First-principles data

CsLiPbSe2 (cesium lithium lead selenide) (C2/m, monoclinic), (110) facet, 8.6 Å slab
functional: HSE03+SOC
E_vac − E_CBM: 2.0 eV

Zr2Al3 intermetallic (Fdd2, orthorhombic), (100) facet, 9.6 Å slab
functional: r2SCAN
specific surface energy: 1.9 J m⁻²

CGe6Si5Sn2 (P1, triclinic), neutral antisite carbon on the germanium sublattice (site 5 of 6), 28-atom simulation cell, with respect to the elemental phases
functional: r2SCAN
energy of formation: 1.9 eV

F2MnS6 (C2/m, monoclinic), isolated sheet, 2L
functional: r²SCAN+D3(BJ)
remark: not the ground state
cleavage energy: 0.4 J m⁻²

Sc4SnSe3 (Cmmm)
functional: LDA
average DOS within approximately ±0.4 eV of the Fermi level: 0.490 states/eV per atom

Ti4VPd3 intermetallic (P4/mmm, tetragonal), (110) facet, 10.2 Å slab
functional: LDA
remark: doubtful: it includes the strain energy of another functional's geometry
specific surface energy: 2.4 J m⁻²

CaBi2O4 (calcium bismuth oxide) (C2/m, monoclinic), (001) facet, 12.2 Å slab
functional: SOGGA
IP: 5.5 eV

HfSe8Te2Ti4 (P-3m1, trigonal), zirconium at the titanium position (site 1 of 2), 1 out of 12
functional: r²SCAN+D3(BJ)
a-axis lattice constant: 3.633 Å
unit-cell parameter c: 30.92 Å
avg. dopant–NN distance (6 neighbors): 2.663 Å
relative variation of the volume per atom: 1.250 %

MnAl5Cd (Ama2)
functional: PBEsol
average DOS within approximately ±0.4 eV of the Fermi level: 0.509 states/eV per atom
energy of mixing ΔE_mix (reference states: MnAl6 and MnCd6, both in space group Cmcm): 73.14 meV/atom

orthorhombic GeN2Zn, (010) facet, 16.0 Å slab
functional: LAK
calculated smallest valence-to-conduction band gap at the same k-point: 2.229 eV
experiment: bulk GeN2Zn (Pna21): band gap 3.2 eV

tolovkite (IrSbS) (P213), (001) surface, 15.1 Å film
functional: HSE06
calculated smallest valence-to-conduction band gap at the same k-point: 1.156 eV

CoNiSi2 (cobalt nickel silicide) (P2_1, monoclinic), (001) facet, 13.3 Å slab
functional: PBEsol
average DOS within approximately ±0.2 eV of the Fermi level: 0.479 states/eV per atom

La3AuS6 (lanthanum gold sulfide) (P-1, triclinic), (110) facet, 10.7 Å slab
functional: HISS+SOC
calculated smallest valence-to-conduction band gap at the same k-point: 2.006 eV

YMnC2 (yttrium manganese carbide) (P6_3/mmc, hexagonal), (11-20) facet, 5.0 Å slab
functional: PBEsol
remark: doubtful: the result may have an error that comes from the set-up or the analysis
largest on-site spin moment: 1.734 μB

AsGaIn2Sb2 (I-4m2, tetragonal)
functional: HISS+SOC
calculated smallest valence-to-conduction band gap at the same k-point: 0.217 eV

GePbSi5Sn (Cm, monoclinic), neutral tin vacancy, 32-atom simulation cell, with respect to the elemental phases
functional: LDA
remark: doubtful: it includes the strain energy of another functional's geometry
energy of formation: 1.7 eV

Sc3Cu2Zn intermetallic (P-3m1, trigonal), neutral antisite zinc on the copper sublattice (site 1 of 3), calculated in a cell of 36 atoms
functional: HISS
average DOS within approximately ±0.4 eV of the Fermi level: 0.494 states/eV per atom

Y3InO (P63/mmc), neutral H interstitial, 30-atom cell, from the pure elements
functional: PBEsol
energy of formation: -0.9 eV

ScFeCo2Sb2 (scandium iron cobalt antimonide) (Pmn2_1, orthorhombic), (010) facet, 8.2 Å slab
functional: LDA
net magnetization: 0.5 Bohr magnetons per atom

V3C2 (vanadium carbide) (R-3c, rhombohedral), neutral carbon vacancy, calculated in a cell of 40 atoms
functional: rVV10
average DOS within approximately ±0.4 eV of the Fermi level: 0.591 states/eV per atom

SSe2TeW2 (P3m1, trigonal), neutral selenium vacancy (site 1 of 2), calculated in a cell of 24 atoms
functional: GW (G0W0@r²SCAN)
calculated widest band gap in the vicinity of the Fermi level: 0.906 eV
calculated ε(lowest unoccupied) − ε(highest occupied): 0.906 eV

Mg2CdS2Se (Cmc21), Au substituting for Mg, 1 in 12
functional: HSE06
ΔE_sub: 4.3 eV

Y6VO12 (yttrium vanadium oxide) (R-3, rhombohedral), neutral oxygen vacancy (next to 1 V), calculated in a cell of 38 atoms
functional: HSE06
M_tot per cell: 0.000 μB
largest on-site spin moment: 0.000 μB

Na4LiI5 (sodium lithium iodide) (Immm, orthorhombic), (010) facet, 12.7 Å slab
functional: PBEsol
E_vac − E_CBM: 2.2 eV